DFT results

laitakarite (Bi4Se3) [R-3m] was studied in GFN1-xTB (tight binding), where its lowest zone-center optical phonon frequency (negative if imaginary) equals 26.73 cm^-1.
PdBaO3 [R-3] was studied in PET-OMat-S (machine-learned potential), where its lowest zone-center optical phonon frequency (negative if imaginary) equals 98.88 cm^-1.
α-Sn [Fd-3m] (+4.5% biaxial strain in the (001) plane) was studied in GFN1-xTB (tight binding), where its strain-induced change in total energy equals 24.37 meV/atom and its average in-plane stress (tensile positive) equals 2.472 GPa.
Tl2MgBaCl6 [R-3] (on the lattice of SrMgTl2Cl6) was studied in r2SCAN meta-GGA, where its ⟨dNN⟩ equals 2.647 Å and its average distance from the Ba site to its 6 nearest neighbors equals 2.970 Å.
Ru2PtTi [P4/mmm] (on the lattice of TiPtNi2) was studied in r2SCAN meta-GGA, where its ⟨dNN⟩ equals 2.616 Å and its average distance from the Ru site to its 12 nearest neighbors equals 2.618 Å.
CsSnCO3F [P-6m2] was studied in SevenNet-0 (machine-learned potential), where its cell volume per atom equals 18.3 Å³ per atom.
TaNb3VN5 [P3m1] was studied in DFT (PBEsol), where its cell parameter a equals 2.898 Å, its c-axis length equals 14.07 Å, its theoretical density equals 9.422 g/cm3 and its ⟨dNN⟩ equals 2.175 Å.
Within PET-OMAD-S (machine-learned potential), PtTa2Ti [Ama2] is found to have a cell volume per atom of 16.4 Å³ per atom.